DFT results

Q: What does HSE06+D3 give for C14H8Se2 [P2_1/c] (at 6 gigapascals)?
A: The calculated band gap Eg is 2.76 eV.

When FeSe2 (Pnnm) is measured, the band gap is 1.0 eV (orthorhombic).
Q: What does GW (G0W0@PBE) give for marcasite-type iron diselenide?
A: The calculated band gap Eg is 0.68 eV.

Task: estimate the HLE17 result for InAlCu4S6 [Cm] ([001] axis strained uniaxially by +2%).
Answer: calculated band gap Eg 0.00 eV

Task: estimate the PBEsol+DMFT result for CrCoTe [Cmcm] (at 4 GPa).
Answer: calculated band gap Eg 0.00 eV

Q: What does DFT-r2SCAN give for Ni3Ru5 [Cmmm] (at the lattice parameters of Co5Ni3)?
A: The calculated band gap Eg is 0.00 eV.

Task: estimate the DFT-HSE06 result for TaZrBa2O6 [Fm-3m].
Answer: calculated band gap Eg 0.00 eV

Q: What does HISS give for LiVIrAl [F-43m]?
A: The calculated band gap Eg is 1.13 eV.

Task: estimate the r²SCANh result for Sb2Sc2Se3Te3 [R3m].
Answer: calculated band gap Eg 0.98 eV